DFT results

## single Co adatom on the Cu_0.75In_0.25 top layer of Cu(111)
transition-state theory on r²SCAN+rVV10 results
remark: not checked against measurements; the added element's arrangement is assumed
k_hop per path along the easiest direction (T = 25 °C): 1500 s⁻¹
k_hop per path along the easiest direction (T = 100 °C): 110000 s⁻¹
k_hop per path along the easiest direction (T = 250 °C): 1.5e+07 s⁻¹
k_hop per path along the easiest direction (T = 400 °C): 2.3e+08 s⁻¹